Computed values

1. the gas-phase dissociation RuO3F2 → RuO3F + F: PBE0-D3(BJ)//ωB97X-D3(BJ) (remark: not checked against measurements) bond dissociation energy at 0 K 1.70 eV
2. cleavage of the AlCl2–SiH3 bond in gas-phase Al(SiH3)Cl2: r²SCAN-D4//ωB97X-D3(BJ) (remark: not checked against measurements) bond dissociation energy at 0 K 2.78 eV
3. gas-phase dissociation MoCpBr2 → MoCpBr + Br: ωB97M-V//ωB97X-D3(BJ) (remark: not checked against measurements) bond dissociation energy at 0 K 3.29 eV
4. reaction PtI4(g) → PtI3(g) + I(g): CCSD(T)//ωB97X-D3(BJ) (remark: not checked against measurements) bond dissociation energy at 0 K 0.95 eV
5. reaction As(O)H(g) → AsO(g) + H(g): B2GP-PLYP-D3(BJ)//ωB97X-D3(BJ) (remark: not checked against measurements) bond dissociation energy at 0 K 2.37 eV
6. reaction WHF5(g) → WHF4(g) + F(g): B2GP-PLYP-D3(BJ)//ωB97X-D3(BJ) (remark: not checked against measurements) bond dissociation energy at 0 K 4.33 eV
7. gas-phase dissociation Si(CH2tBu)(OMe)3 → Si(CH2tBu)(OMe)2 + OCH3: B2GP-PLYP-D3(BJ)//ωB97X-D3(BJ) (remark: not checked against measurements) bond dissociation energy at 0 K 5.23 eV
8. reaction SiF2(NH3)(g) → SiF(NH3)(g) + F(g): B2GP-PLYP-D3(BJ)//ωB97X-D3(BJ) (remark: not checked against measurements) bond dissociation energy at 0 K 6.44 eV